DFT results

| Formula | Case | Functional | Remark | Result |
|---|---|---|---|---|
| CH3CH2I* dissociation to CH2CH2I* + H* on Cl/Mo(110) with 8.9 Cl atoms/nm² | slab area 1.12 × 10⁻¹⁴ cm² per cell | RPBE//rev-vdW-DF2 | the barrier may be too high, as the path starts above the reactants' lowest state; the layer rearranges into a higher form than its reference, and a lower one may exist; the reactant is unbound in this method, so this means little | forward activation barrier from the adsorbed reactant 2.53 eV |
| CHC(CF3)(O)O* → CHC(CF3)O* + O* on Ir(100) | - | rev-vdW-DF2 | this method missed its lab check; the barrier may be too low, as DFT didn't follow the whole path | forward activation barrier from the adsorbed reactant 0.15 eV |
| reaction HCOOH* → HCO* + OH* on Rh(111) precovered with 2.5 Me-amd per nm² | 1.57 nm² cell, Me-amd: N,N'-dimethylacetamidinate | rev-vdW-DF2 | this method missed its lab check on clean surfaces' barriers; the barrier may be too high, as the path starts above the reactants' lowest state | forward activation barrier from the adsorbed reactant 0.55 eV; E_a,rev (from separately adsorbed products) 0.62 eV |
| reaction Ru(tmm)(CO)3* → Ru(tmm)(CO)2* + CO* on Ru(10-15) precovered with 11.8 H per nm² | 1.69 nm² cell, tmm: trimethylenemethane | optB88-vdW//rev-vdW-DF2 | the same calculation in rev-vdW-DF2 missed its lab check on clean surfaces' barriers; a ligand is bound by another atom than usual; the top lies below the separated reactants or products | forward activation barrier from the adsorbed reactant -0.01 eV |